Computed values

dried amorphous SiO2, with strained, exposed Si and 1.4 free OH per nm², Hf atom (in Cl3Hf; bonded to 3 Cl, and to O of the surface) of the adsorbed product of the step O-H* + HfCl4 → O-HfCl3* + HCl, coverage 0.69 per nm²
functional: r²SCAN+rVV10
remark: one small patch, and a learned potential made the glass; the surface is metastable, as it has a lower form; the product may have lower forms
shortest Hf-Cl bond distance: 2.31 Å
longest Hf–Cl bond length: 2.32 Å
bond length between adsorbate Hf and surface O: 1.90 Å
height above the topmost non-hydrogen atom of the adsorbate-free surface: 0.4 Å